{"compound": "defect antifluorite Li₆CoO₄", "system": "Mn dopant on a Li site (site 2 of 2), doped with 4.17% manganese", "method": "HSE", "remark": "doubtful: the result may have an error that comes from the set-up or the analysis", "average bond length at the dopant site (4 nearest neighbors) [Å]": 2.233}
{"compound": "CuBS2", "space_group": "I-42d", "system": "Mo substituting for Cu, 1 in 10", "method": "r²SCAN", "remark": "doubtful: the run may have ended in a false, metastable or unconverged electronic or spin state", "average bond length at the dopant site (4 nearest neighbors) [Å]": 2.307}
{"compound": "CdSn7O8", "space_group": "P4mm", "system": "Au substituting for Sn (site 1 of 7), 1 in 14", "method": "r2SCAN+D3(BJ)", "average bond length at the dopant site (4 nearest neighbors) [Å]": 2.544}
{"compound": "TlHgAsS₃", "space_group": "Cmce, no. 64", "system": "Ag dopant on a Hg site, substitution level 1/4", "method": "GGA-PBEsol", "average bond length at the dopant site (4 nearest neighbors) [Å]": 2.483, "relative change in volume per atom [%]": -1.236}
{"compound": "TeO2", "space_group": "P212121", "system": "Ni substituting for Te, 25% Ni", "method": "r²SCAN", "average bond length at the dopant site (4 nearest neighbors) [Å]": 2.025, "relative change in volume per atom [%]": -18.26}
{"compound": "InAl₂NAs₂", "space_group": "Cm, no. 8", "system": "O dopant on a N site, substitution level 1/6", "method": "r²SCAN", "remark": "doubtful: a label or description may not fit the structure that was computed", "average bond length at the dopant site (4 nearest neighbors) [Å]": 2.260}
{"compound": "TiSi₃O₈", "space_group": "P3, no. 143", "system": "C dopant on a Si site (site 2 of 3), substitution level 1/9", "method": "r²SCAN", "average bond length at the dopant site (4 nearest neighbors) [Å]": 1.384, "relative change in volume per atom [%]": -12.99}
{"compound": "La₃BiO₆", "space_group": "R-3, no. 148", "system": "Br dopant on an O site (site 2 of 2), substitution level 1/24", "method": "HSE", "average bond length at the dopant site (4 nearest neighbors) [Å]": 3.146, "relative change in volume per atom [%]": 1.915}
{"compound": "Tl2Sn2S3", "space_group": "C2/c", "system": "Ga substituting for Sn, 1 in 8", "method": "r²SCAN", "remark": "doubtful: a label or description may not fit the structure that was computed", "average bond length at the dopant site (4 nearest neighbors) [Å]": 2.515}
{"compound": "In₃Ga₄P₇", "space_group": "R3m, no. 160", "system": "Ge dopant on a Ga site (site 4 of 4), substitution level 1/12", "method": "r²SCAN", "remark": "doubtful: the k-mesh, or the interpolation on it, may be too coarse", "average bond length at the dopant site (4 nearest neighbors) [Å]": 2.430}
{"compound": "SiC", "space_group": "P3m1", "system": "S substituting for C (site 2 of 5), 1 in 20", "method": "r²SCAN", "remark": "doubtful: the cell, or its vacuum, may be too small for this result", "average bond length at the dopant site (4 nearest neighbors) [Å]": 2.271}
{"compound": "In₃Te₄", "space_group": "P-43m, no. 215", "system": "Sn dopant on an In site, substitution level 1/12", "method": "r²SCAN", "average bond length at the dopant site (4 nearest neighbors) [Å]": 3.109, "relative change in volume per atom [%]": 0.114}
{"compound": "Sr₂Cu₂ZnO₂S₂", "space_group": "I4/mmm, no. 139", "system": "Cl dopant on a S site, doped with 10% chlorine", "method": "r²SCAN", "average bond length at the dopant site (4 nearest neighbors) [Å]": 2.997, "relative change in volume per atom [%]": 4.837}
{"compound": "GeSi12C3", "space_group": "Cm", "system": "N substituting for C (site 1 of 3), 1 in 6", "method": "GGA-PBEsol", "remark": "doubtful: a label or description may not fit the structure that was computed", "average bond length at the dopant site (4 nearest neighbors) [Å]": 2.043}
{"compound": "chalcopyrite cadmium tin arsenide", "space_group": "I-42d, no. 122", "system": "Al dopant on a Cd site, substitution level 1/8", "method": "r²SCAN", "average bond length at the dopant site (4 nearest neighbors) [Å]": 2.501}
{"compound": "InN", "space_group": "F-43m", "system": "Pt substituting for In, 1 in 27", "method": "r²SCAN", "remark": "doubtful: the run may have ended in a false, metastable or unconverged electronic or spin state", "average bond length at the dopant site (4 nearest neighbors) [Å]": 2.092, "relative change in volume per atom [%]": -0.234}
{"compound": "InAlN2", "space_group": "Cm", "system": "B substituting for Al (site 2 of 3), 1 in 8", "method": "r²SCAN", "remark": "doubtful: a label or description may not fit the structure that was computed", "average bond length at the dopant site (4 nearest neighbors) [Å]": 1.815}
{"compound": "cubic yttrium oxide", "system": "As dopant on an O site, substitution level 1/24", "method": "HSE", "remark": "doubtful: a label or description may not fit the structure that was computed", "average bond length at the dopant site (4 nearest neighbors) [Å]": 2.597}
{"compound": "ordered GaTe₀.₂₅Se₀.₇₅", "space_group": "P6₃mc, no. 186", "system": "Ge dopant on a Ga site (site 1 of 4), doped with 12.5% germanium", "method": "r2SCAN+D3(BJ)", "average bond length at the dopant site (4 nearest neighbors) [Å]": 2.666, "relative change in volume per atom [%]": -1.482}
{"compound": "Fe2O3", "space_group": "R-3c", "system": "Ge substituting for O, 1 in 24", "method": "GGA-PBEsol", "average bond length at the dopant site (4 nearest neighbors) [Å]": 2.190, "relative change in volume per atom [%]": 8.766}
{"compound": "copper indium telluride (CuInTe₂)", "space_group": "I-42d, no. 122", "system": "Ca dopant on an In site, substitution level 1/8", "method": "r²SCAN", "average bond length at the dopant site (4 nearest neighbors) [Å]": 2.997, "relative change in volume per atom [%]": 1.207}
{"compound": "zirconium molybdate (ZrMo₂O₈)", "space_group": "C2/m, no. 12", "system": "W dopant on a Mo site, substitution level 1/8", "method": "r2SCAN+rVV10", "average bond length at the dopant site (4 nearest neighbors) [Å]": 1.786, "relative change in volume per atom [%]": 6.278}
{"compound": "alpha-CuP₂O₄H₄", "system": "Si dopant on a P site, doped with 25% silicon", "method": "r2SCAN+D3(BJ)", "average bond length at the dopant site (4 nearest neighbors) [Å]": 1.558}
{"compound": "Cu₂ZnSiSe₂Te₂", "space_group": "C2, no. 5", "system": "In dopant on a Zn site, doped with 16.7% indium", "method": "r²SCAN", "remark": "doubtful: the k-mesh, or the interpolation on it, may be too coarse", "average bond length at the dopant site (4 nearest neighbors) [Å]": 2.791}